When the lanthanum nickel phosphide La₂Ni₃P₄ in P4̄m2, tetragonal is calculated with GAM, the DOS within ~0.4 eV of EF is 0.446 states/eV per atom. We ran r2SCAN meta-GGA on Pt_Ni in L12 Ni₃Fe (on 1 of 24 sublattice sites) and found that its DOS within ~0.4 eV of EF is 0.613 states/eV per atom, its spin polarisation near the Fermi level is -56.73 %, its net spin magnetisation per cell is 42.26 μ_B and its maximum spin magnetic moment on a single atom is 3.237 μ_B.